DFT results

At the HSE06 at r²SCAN's lattice level, interstitial hydrogen ($\mathrm{H_{i}}$) in tetragonal STO (charge +1, C1 but nearly C2v symmetry, local vibrational mode: the highest of 2, mainly a stretch of O-H) (remark: the perfect host has unstable modes in r2SCAN) shows a vibrational frequency in the harmonic approximation of 3709 cm-1.